First-principles data

WMoS$_4$ in P$\bar{6}$m2, #187 by HSE06 + spin-orbit coupling => undoped conductivity over relaxation time (600 K) 1.5e-05 ×10¹⁸ per Ω m s
rhombohedral BiFeO3 in R3c by r²SCAN + spin-orbit coupling => orbital moments (spins along c, Fe) 0.018 μB, orbital moments (spins along a, Fe) 0.018 μB
Na2ZrGeSe4 in P2/m by r²SCAN shifted to the HSE06 gap => direct absorption at 589 nm 23 per μm
FeIr in C2/m, #12 by r²SCAN + spin-orbit coupling => orbital moments (spins along b, Ir) 0.009 μB, orbital moments (spins along [0.22 0 1], Fe) 0.086 μB, orbital moments (spins along [0.22 0 1], Ir) 0.000 μB
La$_6$FeAu$_2$ in P2$_1$/c, #14, 197Au Mössbauer spectroscopy by r2SCAN => quadrupole splitting (Au) 1.24 mm/s, field gradient Vzz (Au) 10.6 ×10²¹ V/m², field gradient's asymmetry (Au) 0.81
Ba$_2$GaSbAs in P2$_1$/m, #11 by r²SCAN+rVV10 => universal anisotropy index 0.86
Sr2AuNpS5 in Cmc21, 197Au Mössbauer spectrum by r2SCAN => quadrupole splitting (Au) -2.58 mm/s, field gradient Vzz (Au) -22.5 ×10²¹ V/m², field gradient's asymmetry (Au) 0.73
Yb$_2$OsB$_6$ in Pbam, #55 by r2SCAN => field gradient Vzz (Os) 6.80 ×10²¹ V/m², field gradient's asymmetry (Os) 0.87, quadrupole coupling size (Os) 142 MHz, highest NQR line (Os) 79.2 MHz
Mg$_2$Pd$_3$Au in Cmmm, #65 by r2SCAN => quadrupole coupling size (Au) 132 MHz, highest NQR line (Au) 68.5 MHz
Y2Ru3Zn in R-3m by r²SCAN + spin-orbit coupling => magnetic anisotropy constant 0.86 MJ/m³, magnetic anisotropy energy 0.19 meV per magnetic atom
PbAtBr2 in C2/m by r²SCAN shifted to the HSE06 gap + spin-orbit coupling => direct absorption at 589 nm 5.7 per μm, efficiency of an ideal solar cell 0.5 μm thick by direct absorption 26.4 %
NbNiTe5 in Cmcm, holes by HSE06 + spin-orbit coupling => Seebeck coefficient at 600 K (doping 1e+18 per cm³) 0 μV/K, Seebeck coefficient at 600 K (doping 1e+19 per cm³) 0 μV/K, Seebeck coefficient at 600 K (doping 1e+20 per cm³) -1 μV/K, Seebeck coefficient at 600 K (doping 1e+21 per cm³) -2 μV/K
CaRhIrP$_2$ in C2/m, #12 by r2SCAN => field gradient Vzz (Ir) 8.24 ×10²¹ V/m², field gradient's asymmetry (Ir) 0.84, quadrupole coupling size (Ir) 163 MHz, highest NQR line (Ir) 90.4 MHz
ZnCN$_2$ (zinc cyanamide) in I$\bar{4}$2d, #122, interstitial nitrogen (N$_\text{i}$) by r²SCAN with HSE06 band edges => zero phonon line (electron capture at charge 0) 2.77 eV, relaxation energy (electron capture at charge 0) 1.18 eV, mean phonon energy (electron capture at charge 0) 99 meV, lower bound on the Huang Rhys factor (electron capture at charge 0) 12.0, classical barrier to nonradiative capture (electron capture at charge 0) 0.53 eV, emission peak if radiative (electron capture at charge 0) 1.59 eV
film of amorphous Sr$_{0.8}$Dy$_{0.2}$O$_{1.1}$ on GaN by r2SCAN (remark: a learned potential made the glass) => insulator density 5.049 g/cm³, insulator's optical permittivity 3.395
CaCrRuP$_2$ in I$\bar{4}$m2, #119 by r²SCAN + spin-orbit coupling => orbital moments (spins along c, Cr) 0.010 μB, orbital moments (spins along c, Ru) 0.010 μB, orbital moments (spins along a, Cr) 0.008 μB